{"compound": "IrPTe(010)", "space_group": "Pmn2_1", "system": "19.6 Å film", "method": "DFT (LDA)", "remark": "doubtful: it includes the strain energy of another functional's geometry", "γ_surf [J m⁻²]": 1.64}
{"compound": "Ni2PtW(100)", "space_group": "I-4m2", "system": "7.3 Å film", "method": "vdW-DF3-opt1", "remark": "doubtful: it includes the strain energy of another functional's geometry", "γ_surf [J m⁻²]": 2.96}
{"compound": "V3C2", "space_group": "Cmcm", "system": "(010) surface, 9.3 Å film", "method": "hybrid DFT (HSE06)", "remark": "doubtful: it includes the strain energy of another functional's geometry", "γ_surf [J m⁻²]": 4.08}
{"compound": "HfZrAg", "space_group": "I4mm", "system": "(110) surface, 4.5 Å film", "method": "hybrid DFT (HSE06)", "remark": "doubtful: it includes the strain energy of another functional's geometry", "γ_surf [J m⁻²]": 1.84}
{"compound": "NbTa2ZrN4(11-20)", "space_group": "P-6m2", "system": "7.5 Å film", "method": "hybrid DFT (HSE06)", "remark": "doubtful: it includes the strain energy of another functional's geometry", "γ_surf [J m⁻²]": 2.70}
{"compound": "Pd6SiSb2", "space_group": "P-62m", "system": "(10-10) surface, 6.0 Å film", "method": "DFT-PBEsol", "γ_surf [J m⁻²]": 1.07}
{"compound": "Al4TaTi(010)", "space_group": "Cmcm", "system": "12.2 Å film", "method": "DFT-PBEsol", "γ_surf [J m⁻²]": 1.92}
{"compound": "FeSeS(001)", "space_group": "P2_13", "system": "8.3 Å film", "method": "PET-OMat-S (machine-learned potential)", "γ_surf [J m⁻²]": 0.87}
{"compound": "WHf2Si2(101)", "space_group": "P4/mbm", "system": "13.0 Å film", "method": "hybrid DFT (HSE06)", "remark": "doubtful: it includes the strain energy of another functional's geometry", "γ_surf [J m⁻²]": 2.74}
{"compound": "Nb5Te4(101)", "space_group": "I4/m", "system": "6.8 Å film", "method": "DFT (r2SCAN)", "γ_surf [J m⁻²]": 1.04}
{"compound": "BiCs2F6(111)", "space_group": "Fm-3m", "system": "21.5 Å film", "method": "DFT (LDA)", "remark": "doubtful: it includes the strain energy of another functional's geometry", "γ_surf [J m⁻²]": 0.10}
{"compound": "AlCuIrHf(110)", "space_group": "F-43m", "system": "4.4 Å film", "method": "DFT-PBEsol", "γ_surf [J m⁻²]": 1.86}
{"compound": "SrAg2Al2", "space_group": "I4/mmm", "system": "(100) surface, 8.7 Å film", "method": "hybrid DFT (HSE06)", "remark": "doubtful: it includes the strain energy of another functional's geometry", "γ_surf [J m⁻²]": 0.90}
{"compound": "AgNiSrGe(100)", "space_group": "P4/nmm", "system": "5.9 Å film", "method": "DFT (r2SCAN)", "remark": "doubtful: it includes the strain energy of another functional's geometry", "γ_surf [J m⁻²]": 0.82}
{"compound": "Ni5Fe2(001)", "space_group": "C2/c", "system": "12.7 Å film", "method": "EAM (force field)", "γ_surf [J m⁻²]": 2.00}
{"compound": "Ba2AuCu", "space_group": "Amm2", "system": "(010) surface, 6.8 Å film", "method": "DFT (r2SCAN)", "γ_surf [J m⁻²]": 0.60}